DFT results

Si in Fd-3m, in tension along [221], other stresses relaxed by r²SCAN -> true stress σ at a tensile strain of 1% 1.82 GPa, true stress σ at a tensile strain of 2.5% 4.44 GPa, true stress σ at a tensile strain of 5% 8.49 GPa, true stress σ at a tensile strain of 7.5% 12.1 GPa, true stress σ at a tensile strain of 10% 15.1 GPa, true stress σ at a tensile strain of 12.5% 17.7 GPa
GaAs in F-43m, in tension along [211], other stresses relaxed by GGA-PBEsol -> true stress σ at a tensile strain of 15% 12.2 GPa, true stress σ at a tensile strain of 17.5% 12.9 GPa, true stress σ at a tensile strain of 18.8% 13.0 GPa, true stress σ at a tensile strain of 20% 12.9 GPa, true stress σ at a tensile strain of 21.2% 12.8 GPa, true stress σ at a tensile strain of 22.5% 12.2 GPa